Calculations on the (001) surface of RbCON4H in P-1 (ending in O over C, from the bulk band edges) with HSE06 yield an ionization potential (IP) of 6.12 eV.

Calculations on a (10-11)-oriented CaCu2S2 surface in No. 164 (outermost layer Cu, subsurface S, from the bulk band edges) with HSE06 yield an ionization potential (IP) of 4.52 eV.

Calculations on the (11-1) surface of Zn3Mn3O8 in C2/m (ending in half a plane of Zn over 2 O, from the bulk band edges) with HSE06 yield an ionization potential (IP) of 5.69 eV.

Calculations on a (001)-oriented M'-GdTaO4 surface (outermost layer O, subsurface O and GdTa, from the bulk band edges) with HSE06 yield an ionization potential (IP) of 8.56 eV.

Calculations on the (40-1) surface of InCr5Se8 in Cm (ending in Se over Cr, Se, 2 Se, Cr and In, from the bulk band edges) with HSE06 yield an ionization potential (IP) of 5.95 eV.

Calculations on a (130)-oriented Cs2SiAs2 surface in No. 72 (outermost layer Cs, subsurface As and CsAs, from the bulk band edges) with HSE06 yield an ionization potential (IP) of 2.05 eV.

Calculations on a (001)-oriented NiSi3P4 surface in No. 121 (outermost layer NiSi, subsurface 2 P, from the bulk band edges) with HSE06 yield an ionization potential (IP) of 4.62 eV.

With HSE06, we obtain for a (105)-oriented SrO2 surface in No. 139 (outermost layer half a plane of SrO2, subsurface SrO2, from the bulk band edges) an ionization potential (IP) of 5.11 eV.

Calculations on a (10-10)-oriented SrZn2F6 surface in No. 162 (outermost layer half a plane of SrF2, subsurface Zn, from the bulk band edges) with r2SCAN yield an ionization potential (IP) of 7.92 eV.

With r2SCAN, we obtain for a (010)-oriented PtP2O7 surface in No. 14 (outermost layer half a plane of Pt, subsurface O, from the bulk band edges) an ionization potential (IP) of 7.99 eV.

With r2SCAN, we obtain for a (100)-oriented wurtzite-derived Zn2PN3 surface (outermost layer Zn, subsurface N, from the bulk band edges) an ionization potential (IP) of 5.38 eV.

Calculations on the (10-10) surface of La3CuSnSe7 in P63 (ending in half a plane of Cu over Se, from the bulk band edges) with HSE06 yield an ionization potential (IP) of 5.71 eV.